Calculated properties

Sr3Al4Sn2 (P-62m) | r2SCAN (remark: metallic, and in good metals electrons carry most of the heat) | K/G 1.81 | longitudinal wave velocity 4.32 km/s | transverse elastic wave velocity v_t 2.44 km/s | Debye sound velocity v_D 2.71 km/s | Debye temperature θ_D 271 K | κ_ph,min 0.57 W/m-K
CsTlF3 (Fm-3m) | r2SCAN | K/G 2.99 | longitudinal wave velocity 2.96 km/s | transverse elastic wave velocity v_t 1.42 km/s | Debye sound velocity v_D 1.60 km/s | Debye temperature θ_D 170 K | κ_ph,min 0.41 W/m-K
NaYb(BH4)4 (C2/c, no. 15) | r2SCAN | K/G 1.90 | longitudinal wave velocity 2.59 km/s | transverse elastic wave velocity v_t 1.44 km/s | Debye sound velocity v_D 1.60 km/s | Debye temperature θ_D 221 K | κ_ph,min 0.65 W/m-K
C6H4Cl2CuN2S (P21/m, no. 11) | r2SCAN+rVV10 | K/G 2.37 | longitudinal wave velocity 3.77 km/s | transverse elastic wave velocity v_t 1.96 km/s | Debye sound velocity v_D 2.19 km/s | Debye temperature θ_D 283 K | κ_ph,min 0.81 W/m-K
InAlSn2 (P4/mmm) | r2SCAN (remark: metallic, and in good metals electrons carry most of the heat) | K/G 6.93 | longitudinal wave velocity 2.95 km/s | transverse elastic wave velocity v_t 1.02 km/s | Debye sound velocity v_D 1.17 km/s | Debye temperature θ_D 119 K | κ_ph,min 0.33 W/m-K
Y2NiPt3Si4 (P-4m2, no. 115) | r2SCAN (remark: metallic, and in good metals electrons carry most of the heat) | K/G 2.94 | longitudinal wave velocity 5.04 km/s | transverse elastic wave velocity v_t 2.44 km/s | Debye sound velocity v_D 2.74 km/s | Debye temperature θ_D 319 K | κ_ph,min 0.85 W/m-K
Ta6CoRu5 (C2/m, no. 12) | r2SCAN (remark: metallic, and in good metals electrons carry most of the heat) | K/G 2.93 | longitudinal wave velocity 5.04 km/s | transverse elastic wave velocity v_t 2.44 km/s | Debye sound velocity v_D 2.74 km/s | Debye temperature θ_D 327 K | κ_ph,min 0.89 W/m-K
BiCu3Se4 (Pmn21, no. 31) | r2SCAN (remark: metallic, and in good metals electrons carry most of the heat) | K/G 4.37 | longitudinal wave velocity 3.60 km/s | transverse elastic wave velocity v_t 1.51 km/s | Debye sound velocity v_D 1.71 km/s | Debye temperature θ_D 178 K | κ_ph,min 0.45 W/m-K